Simulation summary

Ti2Se (P63/mmc, #194), same cell size and shape as Zr2Se by HSE06 hybrid DFT -> theoretical VBM–CBM gap 0.00 eV
TiMoGeSi3 (C2, #5) by DFT-LDA -> density of states within about 0.2 eV of the Fermi energy 0.406 states/eV per atom
AgCdAlS3 (Cm) by HSE06 hybrid DFT -> ρ 4.174 g cm⁻³, mean nearest-neighbor separation 2.342 Å, lattice parameter along the a axis 13.32 Å, b lattice parameter 3.897 Å, lattice parameter c 5.858 Å, β angle of the conventional unit cell 116.0 °
TiNb2Ga (P4/mmm, #123) by r²SCAN-L (remark: doubtful) -> average electron speed at the Fermi level 2.653 10⁵ m/s
Ta2Ti3Ni (R-3m, #166) by DFT (PBEsol) -> heat of formation -0.09 eV/atom
MgHgS2 (I41/amd, #141) by MACE-MPA-0 (machine-learned potential) -> lowest zone-center optical phonon frequency (negative if imaginary) 31.28 1/cm
CH2P4 (P1) by rVV10 -> cell volume per atom 19.0 Å³/atom
TiNbB4 (Pmmm, #47), m/n superlattice, m = 1, n = 1 by DFT (PBEsol) -> resistivity ρ at 300 K 5.5 uOhm cm
LiLaSn2O6 (R3, #146) by DFT (PBEsol) -> heat of formation -2.18 eV/atom
Cs2Sb2STe2Se (P1) by DFT (PBEsol) -> heat of formation -0.58 eV/atom
Ca3La3Al2GaSi3 (C2, #5) by r2SCAN meta-GGA -> heat of formation -0.62 eV/atom
In3AlS6 (Cm) by r²SCAN+D3(BJ) -> directionally averaged hole effective mass (harmonic mean) 0.881 mₑ
Ca4N2HI (R-3m, #166) by HSE06 hybrid DFT -> lowest zone-center optical phonon frequency (negative if imaginary) 61.93 1/cm
Al5Sb3As2 (Cm, #8) by optB86b-vdW -> directionally averaged hole effective mass (harmonic mean) 0.201 mₑ
Mg2CdZnS4 (Cm) by r2SCAN meta-GGA -> heat of formation -1.28 eV/atom
YCoH6 (R-3m) by RPA@r²SCAN -> heat of formation -0.31 eV/atom
θ-MnN (I4/mmm) by r²SCAN+rVV10 -> cell volume per atom 9.1 Å³/atom
CuAl7 (P4/mmm, #123), same cell size and shape as AgAl7 by vdW-DF (remark: doubtful) -> density of states within about 0.2 eV of the Fermi energy 0.395 states/eV per atom
InGa3As3Sb (Pm, #6) by HSE06 hybrid DFT -> theoretical E_g (direct) 0.177 eV, modulus of rigidity (Hill average) 37.12 GPa, VRH Young's modulus 92.58 GPa, Poisson's ratio (Hill) 0.247, H_V (empirical estimate) 5.606 GPa, polycrystalline longitudinal elastic wave velocity v_l 4.527 km/s
BaCaAg2P2 (P-3m1, #164) by r2SCAN meta-GGA (remark: doubtful: the gap is so narrow that the bands may be inverted) -> electron effective mass m* 0.61 mₑ
Ga5AlSb6 (Pmm2, #25) by HSEsol+SOC -> theoretical E_g (direct) 0.649 eV
Cu2GeS2Te (Imm2, #44), -1% uniaxial deformation along [010] by r2SCAN meta-GGA -> lattice parameter along the a axis 3.938 Å, b lattice parameter 11.35 Å, lattice parameter c 5.575 Å, ρ 5.218 g cm⁻³, mean nearest-neighbor separation 2.318 Å, distance from tellurium to the closest atom in its first coordination shell 2.602 Å
RaTiO3 (Pm-3m, #221) by r2SCAN meta-GGA -> direction-averaged optical dielectric constant 6.224, static refractive index n(0) averaged over directions 2.495, birefringence Δn (n_e − n_o) 0.000
CsK3Se2 (P-4m2, #115) by DFT (PBEsol) -> θ_D^el 145.9 K
YRuAl (P-6m2, #187) by vdW-DF2 -> density of states within about 0.2 eV of the Fermi energy 0.724 states/eV per atom, average electron speed at the Fermi level 4.300 10⁵ m/s
Cu2CdTiS4 (I-42m) by AM05 -> theoretical VBM–CBM gap 0.71 eV
ScPd2Cu (P4/mmm, #123) by r2SCAN meta-GGA -> lattice parameter along the a axis 4.021 Å, lattice parameter c 3.697 Å, ρ 8.926 g cm⁻³, mean nearest-neighbor separation 2.731 Å
Mg2Hf2AsP3 (Pm), at 1.5 GPa by MACE-MPA-0 (machine-learned potential) -> lowest zone-center optical phonon frequency (negative if imaginary) 60.32 1/cm
IrO2 (P42/mnm), -2% uniaxial strain along [100] by PET-OMAD-S (machine-learned potential) -> E_strain 1.131 meV/atom, longitudinal stress in uniaxial tension (+) or compression (−) -1.610 GPa
RbKMgCl4 (I4mm) by PET-OMat-S (machine-learned potential) -> stiffness matrix element C44 6.88 GPa, Poisson's ratio (Hill) 0.291, polycrystalline longitudinal elastic wave velocity v_l 3.805 km/s, transverse sound velocity v_t of the polycrystalline aggregate 2.065 km/s, θ_D^el 223.0 K
TaVSiC3 (P3m1, #156) by DFT (PBEsol) -> heat of formation 0.07 eV/atom
LaCoPt2Al2 (Cccm, #66) by r2SCAN meta-GGA -> bulk modulus 149 GPa